crystal, case, method, transition-state Rh–P bond length for the bond being broken [Å], magnitude of the imaginary frequency at the transition state in the rigid-slab approximation [cm^-1], net charge on the adsorbate at the saddle point (Bader partitioning) [e], ZPE difference between transition state and initial state [eV]
RhCl(PF3)2* dissociation into RhCl(PF3)* and PF3* on Rh(211) with 7.3 preadsorbed CO per nm², 1.78 nm² cell, rev-vdW-DF2, 2.58, 73, -0.17, -0.01